LDA gives the neutral V_O defect (site 2 of 14) in α-YDS (44-site supercell, all Δμ = 0 relative to the elemental phases) (remark: doubtful: it includes the strain energy of another functional's geometry) an energy of formation of 6.08 eV. WC gives the Ru_Co defect in CoNiSi4 [Pmmn, no. 59] (on 1 of 4 sublattice sites) (remark: doubtful: it includes the strain energy of another functional's geometry) a ΔE_sub of 0.86 eV. HSE06 predicts that a (1 0 0) slab of VNiGe [P21/m, no. 11] (10.9 Å thick layer) has a density of states within about 0.2 eV of the Fermi energy of 0.452 states/eV per atom. PBEsol+U gives Na2Li2NpO5 [Cm, no. 8] (remark: doubtful) an effective mass of electrons of 7.85 m_e. r2SCAN gives Cd substituting for Zn in TiZnGa [P63/mmc] (25% Cd) a unit-cell parameter a of 4.277 Å, a cell length c of 5.951 Å, an average bond length at the dopant site (3 nearest neighbors) of 2.470 Å and a ΔV_atom/V_atom of 4.277 %. HSE06 predicts that PdTeO3 [P21/m, no. 11] has a computed band-gap energy of 2.05 eV. HISS predicts that a (1 0 0) slab of Y2InSn2 [P4/mbm, no. 127] (3.9 Å thick layer) (remark: doubtful) has a density of states within about 0.2 eV of the Fermi energy of 0.678 states/eV per atom. HSE06 gives the Rh_Pb defect in galena (lead sulphide) (on 1 of 16 sublattice sites) a computed ε(lowest unoccupied) − ε(highest occupied) of 0.000 eV. PBEsol gives Cs4Ga2H8ClF [I4/mmm, no. 139] a ΔH_f of -0.55 eV atom⁻¹. LC-ωPBE predicts that ordered Mg0.25Cd0.5Hg0.25Te [I-4, no. 82] has a computed largest energy gap near the Fermi level of 6.040 eV and a computed ε(lowest unoccupied) − ε(highest occupied) of 6.040 eV. HSE06 gives the neutral Si_Sn defect (site 4 of 5) in Si6GeSn5 [Cm, no. 8] (36-site supercell, all Δμ = 0 relative to the elemental phases) (remark: doubtful: it includes the strain energy of another functional's geometry) an energy of formation of -0.20 eV. HSE06 gives the (101) surface of Hf3RhCo2 [P4/mmm] (11.9 Å film) (remark: doubtful: it includes the strain energy of another functional's geometry) a surface energy σ of 2.36 J m-2. r2SCAN predicts that the Ga_Sn defect in calcium tin oxide [R-3, no. 148] (doped with 12.5% gallium) has a total spin magnetic moment of the cell of 1 μ_B and a largest single-site spin moment (m_max) of 0.121 μ_B. r2SCAN predicts that a (1 1 0) slab of B2PAs [I-42d, no. 122] (6.6 Å thick layer) has a surface energy σ of 1.81 J m-2. PBEsol predicts that a (10-11) slab of ScHf2Zr4 [R-3m, no. 166] (8.2 Å thick layer) has a work function of 3.79 eV. AM05 predicts that a neutral Pd vacancy in ZrPdIn5 [P4/mmm] (28-atom cell) has a density of states within about 0.4 eV of the Fermi energy of 0.484 states/eV per atom.